Rh4NiZn, (100)-oriented slab, ca. 13 Å thick, in the ordered crystal's own setting, outermost Ni sites occupied by Co by HSE12s (remark: doubtful) → work function 4.67 eV
FePd3Au (C2/c, No. 15), (001) surface plane, t_film = 4.5 Å by HSE06 → work function 5.01 eV
Zr2ZnAl, (100)-oriented slab, film thickness ca. 11 Å, Miller indices {110} referred to the underlying tetragonal lattice by HSE12s → work function 3.90 eV
NbRu3Ni2Al4 (Amm2, No. 38), (010) surface plane, t_film = 4.2 Å by r²SCAN → work function 4.79 eV
CaPd2Sb (Pnma, No. 62), (110) surface plane, t_film = 7.8 Å by HSE06 → work function 4.23 eV
Ta2Nb4CN5 (C2/m, No. 12), (100) surface plane, t_film = 11.3 Å by PBEsol → work function 3.69 eV
Sr2MgZn (P4/mmm), (110) surface, 13.7 Å film by rev-vdW-DF2 → work function 2.78 eV
V3PtN (C2/m), (110) surface, 10.6 Å film by r²SCAN+SOC → work function 3.81 eV
Ag3CuAl3 (I4mm, No. 107), (110) surface plane, t_film = 4.2 Å by PBEsol → work function 4.37 eV
CaPdIn2, (001) film, about 8 Å thick, with Sn for the outermost In by vdW-DF-cx → work function 4.29 eV
Ba2MgAu, (110)-oriented slab, ca. 8 Å thick, in the ordered crystal's own setting, outermost Au sites occupied by Ni by PBEsol → work function 2.44 eV
AuSn5P4 (I4/mmm, No. 139), (110) surface plane, t_film = 11.1 Å by BEEF-vdW → work function 4.66 eV
V2AuS4 (Imm2, No. 44), (110) surface plane, t_film = 9.2 Å by rMS-RPBEl → work function 4.59 eV
Ag8Sn3 (C2/m, No. 12), (100) surface plane, t_film = 4.5 Å by PBEsol → work function 4.33 eV
Sc4HfAl2 (R-3m, No. 166), (10-11) surface plane, t_film = 12.3 Å by PBEsol → work function 3.36 eV
Pt5NiCu6 (Immm, No. 71), (001) surface plane, t_film = 11.4 Å by PBEsol → work function 5.35 eV